DFT results

formula, space group, case, method, remark, result
MgZnSi2O6, C2/c, -, r²SCAN, -, density 3.93 g/cm³; cohesive energy 5.70 eV/atom
orthorhombic AlC2N3, Ama2, -, rev-vdW-DF2, -, density 2.22 g/cm³; states at Fermi level 0.01 per eV per atom
hexagonal NaN3, P-6m2, -, r²SCAN, without LO-TO splitting, top optical phonon 2204 cm-1
rhombohedral Al2SnTe4, R-3m, -, PBEsol, -, energy of formation -0.28 eV/atom
orthorhombic Os3GaSiP, P212121, -, r²SCAN, -, energy of formation -0.21 eV/atom
LiNb3In2, P4/mmm, -, r²SCAN, -, energy of formation -0.15 eV/atom
monoclinic Zr5TiTe2, C2, -, r²SCAN, -, root-mean-square Fermi velocity 1.51 10⁵ m/s
cubic Gd3MgH8, Pm-3m, -, r²SCAN, -, net moment 1.86 μB/atom
orthorhombic YSBr, Pmmn, -, HSE06+D3, -, energy of formation -2.29 eV/atom
rhombohedral Rh3InPbS2, R-3m, -, anisotropic Eliashberg theory in PBEsol, -, superconducting temperature by anisotropic Eliashberg theory 0.0 K
tetragonal RbClF, I4/mmm, -, r2SCAN+rVV10, -, volume 23.9 Å³/atom
tetragonal Ti3O4, I4/mmm, -, PBEsol, -, volume 9.7 Å³/atom
hexagonal LaMgPd, P-62m, -, r²SCAN, -, density 6.21 g/cm³; energy above competing phases -9 meV/atom; cohesive energy 3.91 eV/atom; states at Fermi level 0.72 per eV per atom
BeThO3, P21, -, r2SCAN+rVV10, -, net moment 0.00 μB/atom
monoclinic Na2Ti3O7, P21/m, gap: G0W0, the Bethe-Salpeter equation (on r2SCAN's bands), -, binding energy of the lowest singlet exciton by the Bethe-Salpeter equation 1.239 eV; height of the first bright exciton above the lowest singlet 354 meV; separation of the lowest singlet from the first that isn't dark 201 meV
Tl2SeO3, P321, -, HSE06, -, theoretical band gap 3.21 eV